Computed values

Within HSE, a neutral Y vacancy defect (VY) in tetragonal InYAl2N4 (P-42m) (calculated in a cell of 32 atoms) is found to have a calculated gap between filled and empty levels of 0.715 eV, a net spin moment of the cell of 3 μB and a largest spin moment on one atom of 0.493 μB.
GeSi3O8 (Pmmm) was studied in GGA-PBE, where its volume equals 8 Å³/atom.